1. R3m γ-InSe with 3.12% Sn_In (Sn concentration 5.3×10²⁰ cm⁻³), bulk layered crystal, periodic array of neutral dopants, site beside 3 Se and 1 In (in its layer's upper half, along z), at the undoped r2SCAN+rVV10 lattice, site symmetry m, no spin-orbit coupling: TASK on r2SCAN+rVV10 geometries (remark: not checked against measurements; another form is close in energy, and other methods may prefer it; one dopant per cell can't show mixed charge states) number of free charge carriers in the host bands per impurity atom 0.00
2. InGaZnO₄ in the R3m structure with 11.1% Te occupancy of the Ga positions (dopant density 1.4×10²¹ cm⁻³), crystal with separate Ga and Zn layers, neutral dopants in a periodic supercell, undoped r2SCAN lattice parameters, Cs site symmetry, without SOC: HSE06 on r2SCAN geometries (remark: not checked against measurements; another form is close in energy, and other methods may prefer it; one dopant per cell can't show mixed charge states) number of free charge carriers in the host bands per impurity atom 0.00
3. 4H-SiC (P63mc) doped with selenium to 3.0×10²¹ cm⁻³ (6.25% of the silicon sites), ordered neutral k-site dopants, 4 C neighbors, undoped-host lattice (r2SCAN), site sym. m, w/o SOC: TASK on r2SCAN geometries (remark: not checked against measurements; another form is close in energy, and other methods may prefer it; one dopant per cell can't show mixed charge states) number of free charge carriers in the host bands per impurity atom 0.00
4. ZnO (space group P63mc) doped with 2.6×10²¹ cm⁻³ Mn (6.25% of the Zn sublattice), periodically repeated neutral dopants, lattice constants fixed at the undoped r2SCAN values, no SOC: HSE06 on r2SCAN geometries (remark: not checked against measurements; one dopant per cell can't show mixed charge states) number of free charge carriers in the host bands per impurity atom 0.00
5. 4H-SiC (P63mc) doped with manganese to 3.0×10²¹ cm⁻³ (6.25% of the carbon sites), ordered neutral dopants, h site next to 4 Si, undoped-host r2SCAN lattice, site symmetry Cs, no SOC: TASK on r2SCAN geometries (remark: not checked against measurements; another form is close in energy, and other methods may prefer it; one dopant per cell can't show mixed charge states) number of free charge carriers in the host bands per impurity atom 0.00
6. GaAs (F-43m) with F on 3.12% of the As sites (6.9×10²⁰ cm⁻³), periodic array of neutral dopants, at the undoped r2SCAN lattice, site symmetry mm2, no spin-orbit coupling: LAK on r2SCAN geometries (remark: not checked against measurements; one dopant per cell can't show mixed charge states) number of free charge carriers in the host bands per impurity atom 0.00
7. β polymorph of Ga₂O₃ (C2/m) with 6.3×10²⁰ selenium atoms per cm³ in place of 1.11% of its oxygen atoms, dopants neutral and periodically arranged, site beside 3 Ga, 1 of which tetrahedral, cell fixed at undoped r2SCAN, no SOC: r²SCAN (remark: not checked against measurements) number of free charge carriers in the host bands per impurity atom 0.00
8. Tl-doped GaSb (F-43m, 5.5×10²⁰ cm⁻³, 3.12% of Ga sites substituted), neutral dopants in a periodic supercell, lattice constants fixed at the undoped r2SCAN+rVV10 values, without SOC: LAK on r2SCAN geometries (remark: not checked against measurements) number of free charge carriers in the host bands per impurity atom 0.00
9. AlN (space group P6_3mc) doped with 6.7×10²⁰ cm⁻³ of Se replacing 1.39% of the N atoms, periodic neutral doping, host r2SCAN lattice, single mirror plane at the site, without spin-orbit coupling: TASK on r2SCAN geometries (remark: not checked against measurements; one dopant per cell can't show mixed charge states) number of free charge carriers in the host bands per impurity atom 0.00
10. MgZnO2 (Pmc21) with Sn on 12.5% of the Zn sites (2.6×10²¹ cm⁻³), ordered alloy, periodic array of neutral dopants, at the undoped r2SCAN lattice, no spin-orbit coupling: HSE06 on r2SCAN geometries (remark: not checked against measurements; the host is distorted throughout the cell; one dopant per cell can't show mixed charge states) number of free charge carriers in the host bands per impurity atom 0.00
11. AlN (P63mc) with Tl on 2.78% of the Al sites (1.3×10²¹ cm⁻³), periodic array of neutral dopants, at the undoped r2SCAN lattice, no spin-orbit coupling: LAK on r2SCAN geometries (remark: not checked against measurements) number of free charge carriers in the host bands per impurity atom 0.00
12. Ti_Ge-doped rutile-type GeO₂ (P42/mnm) at 4.17% Ge-site occupancy (1.5×10^21 cm^-3), periodically repeated neutral dopants, lattice constants fixed at the undoped r2SCAN values, no SOC: HSE06 on r2SCAN geometries (remark: not checked against measurements) number of free charge carriers in the host bands per impurity atom 0.00, calculated host Eg without dopants 3.720 eV, calculated eigenvalue gap between occupied and empty bands of the doped system on the k-mesh used 3.909 eV